{"formula": "gaseous Mn2(CO)10⁺", "case": "doublet, cation of: dimanganese decacarbonyl", "xc": "ωB97X-D3(BJ)", "Hirshfeld net atomic charge on each manganese [e]": -0.02, "lowest CO ligand charge (Hirshfeld) [e]": 0.07, "most positive stockholder (Hirshfeld) charge on a single carbon monoxide ligand [e]": 0.13, "Hirshfeld spin density on each manganese atom": 0.34, "min. Hirshfeld spin on one CO ligand": 0.00, "highest spin population of a single coordinated CO from Hirshfeld analysis": 0.06}